alpha-LiAlO2 (R-3m), at 12 GPa
functional: LDA (VWN)
conduction-band effective mass: 0.57 m_e

beryllium zinc sulfide (BeZn<sub>3</sub>S<sub>4</sub>) (P3m1, #156), -2% biaxial strain in the (11-20) plane
functional: r2SCAN
conduction-band effective mass: 0.24 m_e

β-SbO<sub>2</sub>, +1.6% uniaxial strain along [001]
functional: PBEsol
conduction-band effective mass: 0.79 m_e

hexagonal CsCdBr<sub>3</sub>
functional: PBEsol
conduction-band effective mass: 0.30 m_e

RbAgS (P4/nmm)
functional: PBEsol+D3(BJ)
conduction-band effective mass: 0.19 m_e

ordered Cd<sub>0.75</sub>Zn<sub>0.25</sub>Se (Pm, #6)
functional: LDA
conduction-band effective mass: 0.04 m_e

Mg2CdZnO4 (Cm)
functional: PBE
conduction-band effective mass: 0.24 m_e

cesium sodium aluminum fluoride (Cs<sub>2</sub>NaAlF<sub>6</sub>) (Fm-3m, #225)
functional: PBE
conduction-band effective mass: 0.47 m_e

zinc indium aluminum oxide (ZnInAlO<sub>4</sub>) (Imma, #74)
functional: PBEsol
conduction-band effective mass: 0.25 m_e

In<sub>6</sub>AlP<sub>5</sub>As<sub>2</sub> (R3m, #160), -1.5% biaxial strain in the (0001) plane
functional: PBEsol
conduction-band effective mass: 0.04 m_e

TiSiO<sub>4</sub> (F-43m, #216)
functional: LAK
conduction-band effective mass: 3.97 m_e

cesium telluride (Cs<sub>2</sub>Te<sub>3</sub>) (Cmc2<sub>1</sub>, #36), +2.25% shear strain between [100] and [010]
functional: r2SCAN
conduction-band effective mass: 0.43 m_e

ordered Sn<sub>0.75</sub>Si<sub>0.25</sub>O<sub>2</sub> (Cmmm, #65), +1% biaxial strain in the (100) plane
functional: PBE
conduction-band effective mass: 0.19 m_e

lithium cadmium zinc phosphide (Li<sub>2</sub>CdZnP<sub>2</sub>) (R3m, #160), -1.5% uniaxial strain along [1-100]
functional: PBE
conduction-band effective mass: 0.10 m_e

CsTlHBr (P4mm, #99)
functional: r2SCAN
conduction-band effective mass: 0.39 m_e

MgZnSSe (P3m1), -1.5% biaxial strain in the (0001) plane
functional: PBE
conduction-band effective mass: 0.18 m_e

CrVRbO6 (No. 74)
functional: r2SCAN+rVV10
conduction-band effective mass: 0.49 m_e

SrAl2TiO6 (P4/mmm)
functional: LDA
conduction-band effective mass: 0.87 m_e

rock-salt BaSe (Fm-3m), at 1.5 GPa
functional: PBEsol
conduction-band effective mass: 0.38 m_e

GaAl<sub>2</sub>B<sub>3</sub>N<sub>6</sub> (P3m1, #156), +3% shear strain between [11-20] and [1-100]
functional: AM05
conduction-band effective mass: 0.57 m_e

aluminum fluoride (AlF<sub>3</sub>) (Pm-3m, #221), -1% biaxial strain in the (001) plane
functional: vdW-DF-cx
conduction-band effective mass: 0.56 m_e

Ca2SnGeF8 (P4mm)
functional: MS2
conduction-band effective mass: 0.71 m_e

MgCd<sub>5</sub>Se<sub>3</sub>Te<sub>3</sub> (P3m1, #156), +1% uniaxial strain along [0001], other dimensions held
functional: PBEsol
remark: doubtful: the gap is so narrow that the bands may be inverted
conduction-band effective mass: 0.06 m_e

Na<sub>2</sub>H<sub>6</sub>SnS<sub>6</sub>, two-dimensional crystal
functional: PBEsol+D3(BJ)
conduction-band effective mass: 0.98 m_e

Pb4CdSnTe6 (P-3m1)
functional: PBEsol
remark: doubtful
conduction-band effective mass: 0.13 m_e

GeSiN<sub>2</sub>O (Cc, #9), +1% biaxial strain in the (100) plane
functional: PBE
conduction-band effective mass: 0.42 m_e

ScTaCl8 (P2)
functional: LDA
conduction-band effective mass: 2.54 m_e

lonsdaleite (C), +1% biaxial strain in the (0001) plane
functional: SCC-DFTB (tight binding)
conduction-band effective mass: 0.51 m_e
experimental value: unstrained C (diamond, Fd-3m): electron mass 0.386 m_e (single crystal, conductivity, time-resolved cyclotron resonance)

hexagonal CrSi<sub>2</sub>, +1.2% uniaxial strain along [0001]
functional: PBEsol
conduction-band effective mass: 0.79 m_e
experimental value: unstrained CrSi2 (C40, P6222): electron mass 7 m_e (density-of-states, approximate)

Sr<sub>4</sub>Cl<sub>5</sub>F<sub>3</sub> (P-43m, #215), on the lattice of Ca4Cl5F3
functional: r2SCAN
conduction-band effective mass: 0.80 m_e

In<sub>5</sub>AlP<sub>4</sub>As<sub>2</sub> (Cm, #8)
functional: PBEsol
conduction-band effective mass: 0.04 m_e

ScIn3O6 (P-3m1)
functional: AM05
conduction-band effective mass: 0.23 m_e